We ran RPBE + harmonic transition-state theory on rescaled rev-vdW-DF2 geometries and vibrations on B migration at Ru(10-10) (toward the bulk) (1.4 × 10¹⁴ B atoms/cm², from the preferred adsorption site to the preferred site up to 2.15 Å below the surface) (remark: not checked against measurements) and found that its log10 k (k in s⁻¹) at 200 °C is -2.0, its log10 k (k in s⁻¹) at 300 °C is 0.6 and its log10 k (k in s⁻¹) at 400 °C is 2.4.